Calculated properties

DFT-PBEsol predicts that Co₃PtNi₃ (R3m) has an energy of formation of 0.05 eV per atom.
DFT-PBEsol gives PtPdSi₂ (P2₁/m) an energy of formation of -0.70 eV per atom.
DFT-PBE gives Na₃Co₄Ge₄ (I4̄3m) an energy of formation of -0.15 eV per atom.
rev-vdW-DF2 gives PbWSe₄ (P2/m) an energy of formation of -0.23 eV per atom.